First-principles data

We ran r²SCAN ΔSCF on a Zn atom (with a share of the trapped electrons; neighbours O at 1.98, 2.02 and 2.11 Å; nearest metal In at 2.62 Å; 1.27 Å from the defect) at an O vacancy (charge 0; the missing O was bonded to 2 In and 1 Zn; nearest metals Zn at 1.3 Å, In at 2.1 Å, In at 2.2 Å, Ga at 2.9 Å and Ga at 3.0 Å) in amorphous In-Ga-Zn-O (In:Ga:Zn = 2:1:3) (remark: not checked against measurements; a learned potential made the glass) and found that its ΔBE(Zn 2p) relative to the Zn mean in the defect-free film is 0.17 eV.

When Hf on In's site next to Zn on In's site in bixbyite In2O3 (Ia-3) (charge 0, on the In site with 6 O at 2.13 to 2.23 Å and the In site with 6 O at 2.18 Å, atom: Zn with 6 O at 2.11 to 2.34 Å, part of the defect) is calculated with PBEsol ΔSCF on r²SCAN geometries (remark: such values missed their lab check, which had only other elements), the Zn 2p binding energy minus that of zinc substituting for indium in charge state -1 is 0.49 eV.

When a Zn atom (with a share of the trapped electrons; neighbours O at 1.85 and 2.10 Å; nearest metal Zn at 2.42 Å; 3.02 Å from the defect) at interstitial H (charge -1; as a hydroxyl; nearest metals Zn at 2.4 Å, Zn at 2.4 Å, In at 2.6 Å, Zn at 2.7 Å and In at 2.9 Å) in amorphous In-Zn oxide (In:Zn = 1:5) is calculated with r²SCAN ΔSCF (remark: not checked against measurements; a learned potential made the glass; it may ionize in a larger cell; metals trap two of the electrons, and in HSE06 such forms are almost never as stable as charge +1; without the cell's charged background, about 0.2 eV higher per unit of positive charge), the ΔBE(Zn 2p) relative to the Zn mean in the defect-free film is 0.14 eV.

We ran r²SCAN ΔSCF on a Zn atom (neighbours O at 1.90, 1.92 and 1.96 Å; nearest metal Zn at 2.91 Å; 2.24 Å from the defect) at an O vacancy (charge +2; the missing O was bonded to 2 In and 2 Zn; nearest metals In at 2.2 Å, Zn at 2.2 Å, In at 2.3 Å, Zn at 2.8 Å and Zn at 3.4 Å) in amorphous In-Zn oxide (In:Zn = 1:2) (remark: not checked against measurements; a learned potential made the glass; without the cell's charged background, about 0.2 eV higher per unit of positive charge) and found that its ΔBE(Zn 2p) relative to the Zn mean in the defect-free film is 0.78 eV.

We ran HSE06 ΔSCF on r²SCAN geometries on a Zn atom (with a share of the trapped electrons; neighbours O at 1.96, 2.02 and 2.03 Å; nearest metal Zn at 2.51 Å; 2.81 Å from the defect) at interstitial H (charge -1; as a hydroxyl; nearest metals Zn at 2.3 Å, Zn at 2.3 Å, Zn at 2.6 Å, Zn at 2.7 Å and In at 2.8 Å) in amorphous In-Ga-Zn-O (In:Ga:Zn = 1:3:6) (remark: not checked against measurements; a learned potential made the glass; metals trap two of the electrons, and in HSE06 such forms are almost never as stable as charge +1; without the cell's charged background, about 0.2 eV higher per unit of positive charge) and found that its ΔBE(Zn 2p) relative to the Zn mean in the defect-free film is -0.01 eV.

When a Zn atom (neighbours O at 1.85, 1.92 and 1.95 Å; nearest metal Ga at 2.64 Å; 2.34 Å from the defect) at an O vacancy (charge +2; the missing O was bonded to 1 Ga and 3 Zn; nearest metals Ga at 2.1 Å, Zn at 2.2 Å, Zn at 2.3 Å, Zn at 2.4 Å and Zn at 3.7 Å) in amorphous Ga-Zn oxide (Ga:Zn = 1:1) is calculated with HSE06 ΔSCF on r²SCAN geometries (remark: not checked against measurements; a learned potential made the glass; without the cell's charged background, about 0.2 eV higher per unit of positive charge), the ΔBE(Zn 2p) relative to the Zn mean in the defect-free film is 1.42 eV.

When a metal with a share of the trapped electrons at interstitial H (charge -1; with two electrons trapped on metals) in amorphous GaZnO_x (Ga/Zn = 1/2) is calculated with LAK ΔSCF on r²SCAN geometries (remark: not checked against measurements; a learned potential made the glass; without the cell's charged background, about 0.2 eV higher per unit of positive charge; some sites may ionize in a larger cell; most sites include a lasting rearrangement of the glass; most sites are probably less stable than at charge +1), the ΔE<sub>B</sub>(Zn 2p) relative to the Zn average in the defect-free film (mean of 38 sites where the atom is Zn) is -0.20 eV, the ΔE<sub>B</sub>(Zn 2p) relative to the Zn average in the defect-free film (minimum of 38 Zn sites) is -0.71 eV, the XPS binding-energy shift of Zn 2p from the zinc average in the defect-free film (highest value among 38 sites where the probed atom is Zn) is 0.55 eV, the mean Zn 2p core-level binding-energy shift over the 7 sites bonded to 2 O (relative to the Zn mean in the defect-free film) is 0.22 eV and the mean Zn 2p core-level binding-energy shift over the 30 sites bonded to 3 O (relative to the Zn mean in the defect-free film) is -0.29 eV.

When a Zn atom (neighbours O at 1.93, 1.99, 2.01 and 2.06 Å; nearest metal Ga at 2.86 Å) in amorphous In-Ga-Zn oxide (In:Ga:Zn = 3:2:1) (defect-free, quenched sample 4) is calculated with HSE06 ΔSCF on r²SCAN geometries (remark: not checked against measurements; a learned potential made the glass), the ΔBE(Zn 2p) relative to the Zn mean in the defect-free film is 0.15 eV.